Within HSE, Ag4Al [Immm] (at 10 GPa) is found to have a density of states within about 0.2 eV of the Fermi level of 0.199 states/eV per atom.

Within HSE12s, Ti3Pd5 [P4/mmm] (+0.8% biaxial strain in the (110) plane) (remark: doubtful: the k-mesh, or the interpolation on it, may be too coarse) is found to have a density of states within about 0.2 eV of the Fermi level of 0.440 states/eV per atom.